First-principles data

| Compound | Space group | Case | Theory | Remark | Result | measured |
|---|---|---|---|---|---|---|
| Th3Ni3Sn4 | I-43d | - | r2SCAN | - | volume 23 Å³/atom | - |
| LaMg3Ag2 intermetallic | P6/mmm | - | r²SCAN+rVV10 | - | shear modulus 24 GPa; Young's modulus 62 GPa | - |
| Ni5IrGa2 | Pbam | - | r²SCAN, from the Fermi surface | - | mean plasma frequency 3.49 eV | - |
| La2SnSe | I41/amd | - | r²SCAN+rVV10 | - | volume 32 Å³/atom | - |
| CuIn3P2S2 | P-4m2 | - | r²SCAN+rVV10 | no self-trapped carrier was found | hole self-trapping energy 0.00 eV | - |
| InB3O6 | Ibam | - | HSE06 | - | calculated band gap 4.3 eV | - |
| alpha-SrSiO3 | C2/c | interstitial Cl | r²SCAN, against HSE06's band edges | - | defect's donor level, below the conduction-band bottom 5.27 eV; defect's acceptor level, above the valence-band top 1.73 eV; defect's deepest level, from the nearer band edge 1.73 eV | - |
| Sr3CaS4 | Cmmm | - | a fit to the RPA's screening (on r²SCAN's bands) | - | inverse range of the screening 1.26 Å⁻¹ | - |
| NbMoO4 | Cmmm | - | r2SCAN | - | shear modulus 78 GPa; Young's modulus 209 GPa | - |
| Pd13B2 (palladium boride) | P-1 | - | r2SCAN | - | bulk modulus 173 GPa | - |
| TiCrAs2 (titanium chromium arsenide) | P-3m1 | - | r2SCAN | - | elongation of the equilibrium shape 1.06; flatness of the equilibrium shape 1; share of the equilibrium shape on its main form of face 38 %; mean surface energy of the equilibrium shape 1.22 J/m²; formation energy of a 5 nm particle -0.567 eV per atom; sphericity of the equilibrium shape 0.93 | - |
| MgGa2GeN4 | Pmn21 | - | HSE06 | - | calculated band gap 3.6 eV | - |
| La2W3O12 (lanthanum tungsten oxide) | Pbcn | V_O^{×}, oxygen chemical potential at its upper limit | r2SCAN | - | defect formation energy 5.3 eV | - |
| AlGa15Ag16Se24S8 | P1 | - | HSE06 | - | energy of formation -0.6 eV/atom | - |
| Ca6Pd5 intermetallic | C2/m | - | r2SCAN | - | volume 25 Å³/atom | - |
| CaGeO3 | I41/a | - | r2SCAN | - | density 4.41 g/cm³; energy above competing phases -9 meV/atom; cohesive energy 5.43 eV/atom | density 4.44 g/cm³ (garnet) |